Simulation summary

Crystal & Space group & System & Theory & Remark & Result & experiment \\
\hline
monoclinic SrSc2Si3O10 & #11 & calculated at 300 K & r2SCAN meta-GGA & - & κ_L 5.3 W m-1 K-1; isotopically pure lattice thermal conductivity 5.3 W m-1 K-1; lattice thermal conductivity κ_L for 100 nm grains 3.8 W m-1 K-1; phonon thermal diffusivity D_ph 2.3 mm²/s; isochoric heat capacity per unit volume 2.31 MJ/(m³ K); heat-capacity-weighted anharmonic linewidth (% of frequency) 1.4 & - \\
rhombohedral Zn2Al3CrO8 & #166 & calculated at 600 K & r2SCAN+U & - & lattice thermal conductivity (κ_l) along [100] 13 W m-1 K-1; lattice thermal conductivity along the b axis 13 W m-1 K-1; κ_ph ∥ c 14 W m-1 K-1 & - \\
hexagonal CoMn3O8 & #186 & calculated at 600 K & r2SCAN+U & - & κ_L 13 W m-1 K-1; isotopically pure lattice thermal conductivity 13 W m-1 K-1; lattice thermal conductivity κ_L for 100 nm grains 8.5 W m-1 K-1; phonon thermal diffusivity D_ph 3.4 mm²/s; isochoric heat capacity per unit volume 3.79 MJ/(m³ K); heat-capacity-weighted anharmonic linewidth (% of frequency) 1.2 & - \\
cubic AlCr4Se8 & #216 & calculated at 300 K & r2SCAN meta-GGA & metallic, and in good metals electrons carry most of the heat; the lattice part leaves out scattering by electrons, so may be too high & κ_L 6.3 W m-1 K-1; isotopically pure lattice thermal conductivity 6.4 W m-1 K-1; lattice thermal conductivity κ_L for 100 nm grains 3.3 W m-1 K-1; phonon thermal diffusivity D_ph 3.5 mm²/s; isochoric heat capacity per unit volume 1.78 MJ/(m³ K); heat-capacity-weighted anharmonic linewidth (% of frequency) 0.71 & - \\
Sr2BiAlSe5 & Cmc21 & at 600 K & r2SCAN+rVV10 & - & lattice thermal conductivity (κ_l) along [100] 1.2 W m-1 K-1; lattice thermal conductivity along the b axis 0.48 W m-1 K-1; κ_ph ∥ c 0.54 W m-1 K-1 & - \\
GePS & Pnna & at 600 K & r2SCAN+rVV10 & - & κ_L 3.6 W m-1 K-1; isotopically pure lattice thermal conductivity 3.7 W m-1 K-1; lattice thermal conductivity κ_L for 100 nm grains 2.6 W m-1 K-1; phonon thermal diffusivity D_ph 2.0 mm²/s; isochoric heat capacity per unit volume 1.78 MJ/(m³ K); heat-capacity-weighted anharmonic linewidth (% of frequency) 1.7 & - \\
Mn2FeSbO6 & P21/c & at 300 K & r2SCAN+U & - & lattice thermal conductivity (κ_l) along [100] 3.2 W m-1 K-1; lattice thermal conductivity along the b axis 3.4 W m-1 K-1; κ_ph ∥ c 3.4 W m-1 K-1 & - \\
Sr3SbN & P63/mmc & at 300 K & r2SCAN+rVV10 & - & κ_L 2.8 W m-1 K-1; isotopically pure lattice thermal conductivity 2.8 W m-1 K-1; lattice thermal conductivity κ_L for 100 nm grains 2.4 W m-1 K-1; phonon thermal diffusivity D_ph 2.1 mm²/s; isochoric heat capacity per unit volume 1.37 MJ/(m³ K); heat-capacity-weighted anharmonic linewidth (% of frequency) 2.8 & - \\
tetragonal ordered Mg0.75Cd0.125Zn0.125O & #123 & calculated at 600 K & r2SCAN meta-GGA & - & κ_L 4.8 W m-1 K-1; isotopically pure lattice thermal conductivity 4.8 W m-1 K-1; lattice thermal conductivity κ_L for 100 nm grains 3.5 W m-1 K-1; phonon thermal diffusivity D_ph 1.2 mm²/s; isochoric heat capacity per unit volume 3.89 MJ/(m³ K); heat-capacity-weighted anharmonic linewidth (% of frequency) 6.9 & - \\
breyite (CaSiO3) & P-1 & at 300 K & r2SCAN meta-GGA & - & κ_L 3.0 W m-1 K-1; isotopically pure lattice thermal conductivity 3.0 W m-1 K-1; lattice thermal conductivity κ_L for 100 nm grains 2.4 W m-1 K-1; phonon thermal diffusivity D_ph 1.3 mm²/s; isochoric heat capacity per unit volume 2.25 MJ/(m³ K); heat-capacity-weighted anharmonic linewidth (% of frequency) 2.0 & thermal conductivity 4.03 W/(m K) (wollastonite, polycrystal, 298 K, mineral aggregate, average over orientations) \\
monoclinic Al3CrO6 & #7 & calculated at 600 K & r2SCAN+U & - & κ_L 11 W m-1 K-1; isotopically pure lattice thermal conductivity 11 W m-1 K-1; lattice thermal conductivity κ_L for 100 nm grains 8.2 W m-1 K-1; phonon thermal diffusivity D_ph 2.7 mm²/s; isochoric heat capacity per unit volume 4.17 MJ/(m³ K); heat-capacity-weighted anharmonic linewidth (% of frequency) 1.8 & - \\
tetragonal YIn(PO4)2 & #119 & calculated at 600 K & r2SCAN meta-GGA & - & lattice thermal conductivity (κ_l) along [100] 3.3 W m-1 K-1; lattice thermal conductivity along the b axis 3.3 W m-1 K-1; κ_ph ∥ c 4.4 W m-1 K-1 & - \\